## tetragonal (P42/nmc) Hf0.5Zr0.5O2 with Ba on 3.12% of the cation sites and compensating vacancies on 1.56% of the O sites, clamped to the polar phase's (001) plane at +1% biaxial strain, in its own lowest orientation, one quasi-random Zr16Hf15BaO63 cell
r2SCAN+rVV10 results
remark: this method missed its lab check; the tetragonal cell is distorted, and is tetragonal only on average
mean static permittivity (at fixed strain): 39.3
static permittivity normal to the film (at fixed strain, with its fourfold axis in the film's plane): 49.1
lowest principal static permittivity (at fixed strain): 24.4
middle principal static permittivity (at fixed strain): 38.0
highest principal static permittivity (at fixed strain): 55.7

## TiN(001)/a-HfO2/TiN(001) stack with 5.2 extra O atoms per nm², added O atom (bonded to 5 Ti at 2.07 to 2.26 Å; in the electrode's outer plane) at O on N's site (in the electrode's outer plane) in a stack
r2SCAN ΔSCF results
remark: atoms' shifts narrowly missed their lab check; one small model of the interface; the stack has a lower, rebuilt form; the oxide's binding energies are probably too high
core-level O 1s binding energy (from the Fermi level, calibrated to one measured line): 530.63 eV

## gaseous AlCl2(NSi2H6), name: dichloro(disilylamido)aluminium
r2SCAN-D4//ωB97X-D3(BJ) results
remark: this method's mean absolute error is over its lab check's limit
vertical ionization energy: 9.70 eV

## dissociative ionization of gaseous RhCl2(NH2) to RhCl2⁺ + NH2 + 2e⁻ by electron impact
PBE0-D3(BJ)//ωB97X-D3(BJ) results
remark: not checked against measurements; a ground state's spin is unsure
thermochemical threshold energy at 0 K: 12.08 eV

## wurtzite AlN with 16.7% Ca and 8.33% V on the cation sublattice, zero pressure, one Al36Ca8V4N48 SQS
PBEsol results
remark: the same calculation in r2SCAN+rVV10 missed its lab check
electromechanical coupling kt²: 8.7 %

## gas-phase dissociative ionization e⁻ + InMeI2 → InMeI⁺ + I + 2 e⁻
B2GP-PLYP-D3(BJ)//ωB97X-D3(BJ) results
remark: not checked against measurements
thermochemical threshold energy at 0 K: 9.47 eV

## the aqueous cleavage of the Ge-H bond of Ge(SiH3)3-H (a cluster model of SiGe) by F⁻, 3 further explicit waters, etchant at 1 mol/L, direct path with no adduct
LC-ωPBE-D3(BJ)/SMD//B3LYP-D4 results
remark: this method missed its lab check
Gibbs energy of the reactant complex relative to the separated reactants (25 °C): 37.4 kJ/mol
Gibbs energy of the first transition state relative to the separated reactants (Ge-F forms, Ge-O forms and Ge-H breaks, 25 °C): 192.7 kJ/mol
Gibbs energy of the intermediate relative to the separated reactants (with the bond broken and a new group on the center, 25 °C): 194.5 kJ/mol
Gibbs energy of the second transition state relative to the separated reactants (H transfer, 25 °C): 195.7 kJ/mol
Gibbs energy of the product complex relative to the separated reactants (25 °C): 68.0 kJ/mol

## freestanding ZrO2 membrane with (001) faces and 6 cation layers, derived from the polar oIII polymorph (Pca2_1), c as the polar axis, biaxial strain of -1.5%, OH⁻/H⁺ adsorbed on the positive/negative polar surfaces, 1 each per 26 Å²
r2SCAN+rVV10 results
remark: not checked against measurements
spacing between cation layers 1 and 2 (counted from the polarization's positive face): 2.480 Å
spacing between cation layers 2 and 3 (counted from the polarization's positive face): 2.559 Å
spacing between cation layers 3 and 4 (counted from the polarization's positive face): 2.558 Å
spacing between cation layers 4 and 5 (counted from the polarization's positive face): 2.577 Å
spacing between cation layers 5 and 6 (counted from the polarization's positive face): 2.546 Å

## Si(100)-(2×1), with one Cl on each dimer atom, C atom (in C4H10Ga; bonded to 3 H and C; one of 2 alike) of reacted GaEt3 (split into C4H10ClGa (with Cl from the slab, with no bond to the surface) and C2H5 (on Si)), coverage 0.85 per nm²
r2SCAN ΔSCF on r2SCAN+rVV10 geometries results
remark: its lab check passed, but had no case like this; other products may be lower
core-level C 1s binding energy (from the vacuum level of the adsorbate-free surface, calibrated to one measured line): 289.52 eV

## gas-phase reaction Hf(CH3)2Cp2 + SiH3NHSiH3 → Hf(N(SiH3)2)(CH3)2Cp + CpH, second reactant: a molecular model of an imide bridge; surface modeled: silicon nitride
PW6B95-D3(BJ)//ωB97X-D3(BJ) results
remark: not checked against measurements
reaction enthalpy at 298 K: 70.1 kJ/mol

## gaseous TiI3, name: titanium triiodide
ωB97M-V without VV10//ωB97X-D3(BJ) results
dipole moment: 0.01 D

## amorphous In-Ga-Zn oxide (In:Ga:Zn = 1:1:2), O atom (bonded to 2 In, 1 Ga and 1 Zn; 3.99 Å from the defect) at interstitial H (charge +1; as a hydroxyl; nearest metals Zn at 2.5 Å, Zn at 2.6 Å, Zn at 2.6 Å, Zn at 2.9 Å and Zn at 3.0 Å)
HSE06 on r2SCAN geometries results
remark: such values missed their lab check; a learned potential made the glass; includes a lasting rearrangement of the glass
quadrupole coupling C_Q of ¹⁷O: 2.22 MHz

## iron–antimony neutral-atom pair in isolation, unrestricted formalism, lowest electronic state obtained
scalar-relativistic r2SCAN results
expectation value of S² (2.2 Å apart): 8.87

## reaction AlH3(N(CH3)3)(g) + 1/2 [RhCl3]2(g) → RhAl(s) + N(CH3)3(g) + 3 HCl(g)
rev-vdW-DF2 results
remark: this method missed its lab check, putting depositions too far uphill
electronic reaction energy: -3.82 eV
reaction free energy with each gas at 1 bar (200 °C): -5.30 eV
reaction free energy with each gas at 1 bar (300 °C): -5.59 eV
reaction free energy with each gas at 1 bar (400 °C): -5.88 eV

## an isolated pair of neutral B and Rb atoms, lowest electronic state found
scalar-relativistic r2SCAN results
highest occupied orbital energy (0.9 Å apart): -4.43 eV
highest occupied orbital energy (1 Å apart): -4.32 eV
highest occupied orbital energy (1.1 Å apart): -4.14 eV
highest occupied orbital energy (1.2 Å apart): -3.98 eV
highest occupied orbital energy (1.3 Å apart): -3.87 eV
highest occupied orbital energy (1.4 Å apart): -3.86 eV

## gaseous Ge(OEt)⁺, singlet, cation of: ethoxogermanium
ωB97X-D3(BJ) results
Ge-O distance: 1.655 Å

## a-SiO2 slab with 4.1 surface OH per nm², reaction O-H* + HfCp(OMe)3 → O-Hf(C5H5)(OMe)2* + MeOH (HfCp(OMe)3 = (cyclopentadienyl)trimethoxohafnium) at a full inhibitor layer of acetic acid (bound by AcOH + OH* → C2H3O2* + H2O; 3.4 per nm²), surface cell area 1.45 nm²
rev-vdW-DF2//r2SCAN+rVV10 results
remark: not checked against measurements; one patch of a glass that a learned potential made; the slab has a lower form
transition-state energy (relative to the separated reactants): -0.13 eV
activation barrier (from the adsorbed state): 0.52 eV
shift of the transition-state energy by the inhibitor (inhibited less uninhibited surface, each at its best site): 0.87 eV
reaction energy (from the separated reactants to the adsorbed products): -0.26 eV
reaction energy (from the separated reactants to the separated products): -0.05 eV

## the gas-phase dissociative ionization e⁻ + Ni(C2H4)(CO)3 → Ni(C2H4)(CO)2 + CO⁺ + 2 e⁻
B2GP-PLYP-D3(BJ)//ωB97X-D3(BJ) results
remark: not checked against measurements
thermochemical threshold energy at 0 K: 15.30 eV

## InGaZnO4 (amorphous, low density, 4.75 g/cm³), O atom (bonded to 2 Ga and 1 Zn; 3.71 Å from the defect) at interstitial H (charge +1; as a hydroxyl; nearest metals Ga at 2.4 Å, In at 2.7 Å, Ga at 3.3 Å, Zn at 3.5 Å and Ga at 3.7 Å)
HSE06 on r2SCAN geometries results
remark: such values missed their lab check; a learned potential made the glass
quadrupole coupling C_Q of ¹⁷O: 5.39 MHz

## Nb-substituted SnO2 (P42/mnm, 2.08% of the Sn sublattice, dopant concentration 5.7×10²⁰ cm⁻³), regularly spaced neutral dopants, constrained to the pristine r2SCAN cell, no SO coupling
LAK on r2SCAN geometries results
remark: not checked against measurements; one dopant per cell can't show mixed charge states; dopant states pin the Fermi level, so the carrier count is an estimate
number of free electrons per dopant: 0.74

## gaseous CCl3I⁻, doublet, anion of: trichloroiodomethane
ωB97X-D3(BJ) results
C-Cl distance (center to ligand): 1.756 Å
C-I distance: 2.798 Å
Cl-C-Cl angle: 111 degrees
Cl-C-I angle: 108 degrees

## Si44N62H26 supercell representing amorphous SiN:H with 20 at% H, reaction Si-H + HBr → Si-Br + H2 of one molecule with one Si-H bond, at one 1.48 Å bond picked for a low transition state, with the attacked Si bonded to H at 1.48, N at 1.72, N at 1.73 and N at 1.75 Å, and the leaving H to 1 Si, before the molecule comes
r2SCAN+rVV10 results
remark: the glass is a bond-switching model
Bader charge of the attacked Si: 3.00 e
Bader charge of the leaving H: -0.68 e

## Cl interstitial in an amorphous In-Zn mixed oxide (In:Zn = 2:1 by moles of metal), site-averaged, Fermi level at the conduction band minimum (n-type limit), ½Cl2 reference
r²SCAN results
remark: a learned potential made the glass; not checked against measurements
formation energy (charge -1): -0.59 eV

## surface reaction Al(CH3)3Cl* + TiCl3* → Al(CH3)2Cl* + Ti(CH3)Cl3* on the Al-terminated γ-TiAl(110) surface
harmonic transition-state theory on rev-vdW-DF2 results
remark: this method missed its lab check on barriers; the saddle is only one stage's, and another may be higher; DFT didn't follow the whole path
log10 of the forward rate constant in s⁻¹ (200 °C, per site at unit coverages): 12.1
log10 of the forward rate constant in s⁻¹ (300 °C, per site at unit coverages): 12.2
log10 of the forward rate constant in s⁻¹ (400 °C, per site at unit coverages): 12.2
log10 of the backward rate constant in s⁻¹ (300 °C, per site at unit coverages): 5.8

## β-phase Si3N4(0001) with mixed surface termination, 6.0 NH2 plus 6.0 NH per nm², etch step (*N)2GeF2 + HF(g) → (*N)GeF3···*NH (HF adding across the Ge-N back bond; once the site has reacted with 1 HF; Ge in place of the reacting Si atom; the site also has a dative bond to *NH2), 1.50 nm² supercell
r2SCAN+rVV10 results
Ge-F distance at the transition state (a bond that the reaction forms): 2.43 Å
N-H distance at the transition state (a bond that the reaction forms): 1.21 Å
F-H distance at the transition state (a bond that the reaction breaks): 1.24 Å
lower bound on the transition state's imaginary frequency: 431 cm-1

## GaF3(01-12) at its fivefold site, reaction Ga* + 3 F* + 2 Ga(NMe2)3(g) → Ga vacancy + 3 GaF(NMe2)2(g) at a top Ga atom (originally bonded to 5 F), 2.01 nm² cell
HSE06-D3(BJ)//r2SCAN+rVV10 results
remark: r2SCAN+rVV10 missed its lab check on which materials etch
overall reaction energy per atom removed: 3.54 eV

## isolated Ta adatom on W(110)
RPBE results
remark: the same calculation in r2SCAN+rVV10 missed its lab check on barriers
hopping diffusion barrier in the easiest direction: 0.718 eV

## hexagonal CuH [P63mc]
r2SCAN+rVV10//rev-vdW-DF2 results
remark: not checked against measurements
harmonic enthalpy of formation at 298 K (from solid Cu and H2 gas at 1 bar): 0.117 eV/atom

## amorphous In-Zn oxide (In:Zn = 1:1), Zn atom (bonded to 4 O; 3.54 Å from the defect) at an O vacancy holding one H (charge +1; as H on metal; the missing O was bonded to 2 In and 1 Zn; nearest metals In at 2.0 Å, Zn at 2.1 Å, In at 2.2 Å, In at 3.1 Å and Zn at 3.7 Å)
r²SCAN results
remark: such values missed their lab check; a learned potential made the glass
quadrupole coupling C_Q of ⁶⁷Zn: 18.4 MHz
field-gradient asymmetry η: 0.23

## gas-phase reaction CH3C(NH)NH2 → CH3CN + NH3
ωB97M(2)//PBE0-D3(BJ) results
remark: the same calculation in ωB97M-V missed its lab check on main-group barriers
activation enthalpy at 298 K (one step): 262.9 kJ/mol

## clean Si(001)-2×1, reaction SiH3CH3(g) → SiH2CH3* + H* (dissociative adsorption) at the two atoms of one dimer (bare Ge and bare Ge), 2.36 nm² cell
HSE06-D3(BJ)//r2SCAN+rVV10 results
remark: not checked against measurements
adsorption energy before reaction (negative if bound): -0.61 eV
reaction energy (from the separated reactants to the product): -1.81 eV

## TiN(001)/a-Al2O3/TiN(001) stack with 5.2 extra O atoms per nm², O atom (bonded to 2 Al at 1.73 to 1.75 Å with an angle of 145°; 4.1 Å into the amorphous Al2O3 from the electrode's outer plane) in a stack
PBEsol ΔSCF on r2SCAN geometries results
remark: atoms' shifts narrowly missed their lab check; one small model of the interface; the stack has a lower, rebuilt form; the oxide's binding energies are probably too high
core-level O 1s binding energy (from the Fermi level, calibrated to one measured line): 529.78 eV